Calculated properties

amorphous Al$_{2}$O$_{3}$ bearing 7.2 OH groups per square nanometer, surface O atom (bonded to H and Al, and to Al of the adsorbate; level with the adsorbate-free surface's top heavy atom) beside intact adsorbed Al(NMe2)3, surface concentration Γ = 0.90 nm⁻² by r2SCAN on r2SCAN+rVV10 geometries (remark: one small patch, and a learned potential made the glass; the surface is metastable, as it has a lower form; at best metastable, as a reacted form is lower; a bond of the surface opens) -> Bader charge of O (ground state) -1.51 e, Bader charge of O (with the core hole, counting its charge) -0.92 e
m-hafnium(IV) oxide, boron-for-hafnium substitution, charge -1, atom: O with 1 B at 1.36 Å and 2 Hf at 2.15 to 2.23 Å, 1.4 Å from the defect by r²SCAN -> Bader charge of O (ground state) -1.50 e, change in the Bader charge of O (from the perfect crystal) -0.21 e
OH-terminated α-cristobalite SiO$_{2}$(101) bearing 4.9 single Si–OH groups per square nanometer, O atom (bonded to V; accepting an H bond from O) of intact adsorbed VOCl3, surface concentration Γ = 0.61 nm⁻² by r2SCAN on r2SCAN+rVV10 geometries -> Bader charge of O (ground state) -0.68 e, Bader charge of O (with the core hole, counting its charge) -0.46 e, adsorbate's gain of Bader electrons with the core hole (which overstates the charge transfer) 0.13